Computed values

Q: What does r2SCAN+rVV10 give for AlMe2(OiPr) adsorbed on bare In0.5Ga0.5As(110) (adsorbed as the whole molecule, 0.51 per square nanometre) (remark: the alloy is an ordered stand-in)?
A: The min. d(Al–As), adsorbate Al to surface As is 2.58 Å, the min. d(O–Ga), adsorbate O to surface Ga is 2.02 Å, the largest change in Al-O bond length on adsorption is 0.152 Å, the largest change in C-O bond length on adsorption is 0.058 Å and the largest change in Al-C bond length on adsorption is 0.047 Å.